Task: estimate the DFT-r2SCAN result for a carbon dopant on a boron site in Ni2B [I4/mcm] (substitution level 1/8).
Answer: DOS within ~0.4 eV of EF 0.615 states/eV per atom

Task: estimate the PW91 result for a (100) slab of NbIrSi [Pnma] (film 9.6 angstroms in thickness).
Answer: DOS within ~0.2 eV of EF 0.499 states/eV per atom

Q: What does DFT-PBE give for a (001) slab of ε-Ti2N (film 6.1 angstroms in thickness)?
A: The surface energy is 2.64 J/m².

Task: estimate the MACE-MPA-0+D3(BJ) (machine-learned potential) result for CdIn2Se3S [P1].
Answer: K0 33 GPa

Task: estimate the DFT-PBEsol result for a (100) slab of ZrNiSi2 [Pmn2_1] (film 5.8 angstroms in thickness).
Answer: surface energy 1.67 J/m²

Task: estimate the DFT-PBE result for a thin film exposing the (110) face of SrCa2F6 (~10 Å slab cut parallel to {111} of the cubic parent structure, with Cl occupying the outermost F sites).
Answer: electron affinity 3.03 eV

Q: What does DFT-PBEsol give for a (100) slab of TaMnSi4 [C2/m] (film 11.7 angstroms in thickness)?
A: The DOS within ~0.2 eV of EF is 0.472 states/eV per atom, the spin polarization P close to the Fermi level is 5.94 % and the largest local magnetic moment (spin contribution) is 1.462 μB.

Task: estimate the DFT-PBEsol result for a (010) slab of CaCd2C3N6 [C2/m] (film 16.0 angstroms in thickness).
Answer: ionization energy 5.29 eV

Q: What does DFT-PBE give for Ni [Fm-3m]?
A: The magnetization M is 0.62 μ_B/atom.
Experimentally, it has a saturation moment per atom of 0.6 μB (fcc).

Task: estimate the DFT-PBEsol result for VIr3 [I4/mmm].
Answer: DOS within ~0.2 eV of EF 0.738 states/eV per atom and Fermi velocity averaged over the Fermi surface 4.177 10⁵ m/s

Q: What does AM05 give for a neutral germanium-on-tin antisite (site 1 of 2) in ordered Sn0.75Ge0.25O2 [Cmmm] (simulation box of 48 atoms)?
A: The theoretical widest band gap in the vicinity of the Fermi level is 0.695 eV and the theoretical electronic gap between occupied and empty levels is 0.695 eV.

Task: estimate the DFT-PBEsol result for As3SbSe2Te4 [Pm].
Answer: length of lattice vector a 6.900 Å